CsPbBiF₆ (cesium lead bismuth fluoride) in No. 2, spin-restricted | r²SCAN | crystal density: 6.37 g/cc | cohesion energy: 3.89 eV per atom
TaCoCuAl₄ intermetallic in No. 123 | r²SCAN | crystal density: 6.71 g/cc | cohesion energy: 4.77 eV per atom | density of states at the Fermi energy: 0.27 per eV per atom
Pb2O(SO4) in C2/m | r²SCAN | crystal density: 6.95 g/cc | energy relative to competing phases: -13 meV per atom | cohesion energy: 4.37 eV per atom [measured: density 6.92 g/cm³ (lanarkite, given as specific gravity)]
InCl in P4/nmm | r²SCAN | crystal density: 4.13 g/cc | energy relative to competing phases: 29 meV per atom | cohesion energy: 2.80 eV per atom [measured: InCl (P213): density 4.19 g/cm³ (yellow form), cohesive energy 2.95 eV per atom]
scheelite-type CaMoO4 in I41/a | GGA-PBEsol | crystal density: 4.34 g/cc [measured: density 4.256 g/cm³ (scheelite, 298 K, X-ray diffraction)]
Mn₂CsAsS in No. 65 | r2SCAN+rVV10 | crystal density: 4.65 g/cc | energy relative to competing phases: -37 meV per atom | cohesion energy: 3.74 eV per atom
Sr2Pt in Pca21 | GGA-PBE | crystal density: 5.91 g/cc | cohesion energy: 3.59 eV per atom | density of states at the Fermi energy: 0.32 per eV per atom
CeMnNi4 in F-43m | r²SCAN | crystal density: 8.64 g/cc | energy relative to competing phases: 6 meV per atom | cohesion energy: 4.61 eV per atom | density of states at the Fermi energy: 0.45 per eV per atom
Ir₃Pt₂B₃ (iridium platinum boride) in No. 160 | LDA | crystal density: 18.02 g/cc | density of states at the Fermi energy: 0.48 per eV per atom
Ti₆CuAgN₂ (titanium copper silver nitride) in No. 59 | r²SCAN | crystal density: 5.92 g/cc | energy relative to competing phases: 30 meV per atom | cohesion energy: 5.33 eV per atom | density of states at the Fermi energy: 0.76 per eV per atom
AlSbBr₆ in No. 12 | r2SCAN+D4 | crystal density: 3.70 g/cc | energy relative to competing phases: 6 meV per atom
TiCo intermetallic in No. 221 | GGA-PBEsol | crystal density: 6.98 g/cc | density of states at the Fermi energy: 1.06 per eV per atom